Calculated properties

1. orthorhombic BaNi₂Ge₂ [Cmcm, #63]: r2SCAN 4p orbital population per Ge atom (occupied states) 3.3, band center ε_4p − E_F of occupied Ge states -2.96 eV
2. tetragonal Ba₂Rh₃InSn₄ [P-4m2, #115]: r2SCAN 5p orbital population per In atom (occupied states) 2.3, band center ε_5p − E_F of occupied In states -3.52 eV, 5s orbital population per Sn atom (occupied states) 1.4, band center ε_5s − E_F of occupied Sn states -7.47 eV, 5p orbital population per Sn atom (occupied states) 2.8, band center ε_5p − E_F of occupied Sn states -2.68 eV
3. tetragonal CsTlSnCl₄ [I4mm, #107]: r2SCAN+rVV10 5p orbital population per Cs atom (occupied states) 6.0, barycentre of the filled part of the Cs 5p band referenced to the valence band edge E_v -8.72 eV, 6s orbital population per Tl atom (occupied states) 2.0, barycentre of the filled part of the Tl 6s band referenced to the valence band edge E_v -5.25 eV, 6p orbital population per Tl atom (occupied states) 0.6, 5s orbital population per Sn atom (occupied states) 1.9
4. monoclinic LaBiO₃ [P2₁/c, #14]: r2SCAN 5d orbital population per La atom (occupied states) 1.2, barycentre of the filled part of the La 5d band referenced to the valence band edge E_v -2.57 eV, 4f orbital population per La atom (occupied states) 0.2, barycentre of the filled part of the La 4f band referenced to the valence band edge E_v -1.78 eV, 6s orbital population per Bi atom (occupied states) 1.7, barycentre of the filled part of the Bi 6s band referenced to the valence band edge E_v -8.52 eV
5. C4H6CuN6Na2O4 [P2/c]: r2SCAN+rVV10 3d orbital population per Cu atom (occupied states) 9.3, barycentre of the filled part of the Cu 3d band referenced to the valence band edge E_v -2.12 eV, 2p orbital population per C atom (occupied states) 2.5, barycentre of the filled part of the C 2p band referenced to the valence band edge E_v -5.50 eV, 2p orbital population per O atom (occupied states) 4.8, barycentre of the filled part of the O 2p band referenced to the valence band edge E_v -3.92 eV
6. Ba2Pt4Zn3Ga [P-4m2]: r2SCAN 5p orbital population per Ba atom (occupied states) 6.0, band center ε_5p − E_F of occupied Ba states -13.32 eV, 5d orbital population per Pt atom (occupied states) 9.3, band center ε_5d − E_F of occupied Pt states -3.11 eV, 3d orbital population per Zn atom (occupied states) 10, band center ε_3d − E_F of occupied Zn states -7.29 eV
7. monoclinic TiMoGe₄ [C2/m, #12]: r2SCAN 3d orbital population per Ti atom (occupied states) 3.0, band center ε_3d − E_F of occupied Ti states -1.51 eV, 4d orbital population per Mo atom (occupied states) 5.5, band center ε_4d − E_F of occupied Mo states -2.27 eV, 4s orbital population per Ge atom (occupied states) 1.4, band center ε_4s − E_F of occupied Ge states -8.32 eV
8. orthorhombic Cs₂Ni₃Te₄ [Fmmm, #69]: r2SCAN+rVV10 5p orbital population per Te atom (occupied states) 4.6, barycentre of the filled part of the Te 5p band referenced to the valence band edge E_v -3.22 eV